| compound | symmetry | system | functional | energy of substitution [eV] |
|---|---|---|---|---|
| Ti<sub>8</sub>SiC<sub>3</sub> | R-3m | Hf substitutional on Ti (3-fold site), on 1 of 16 sublattice sites | PBEsol | -0.35 |
| black zinc diphosphide | - | In substitutional on Zn (site 1 of 2), on 1 of 8 sublattice sites | PET-OMat-S (machine-learned potential) | 0.86 |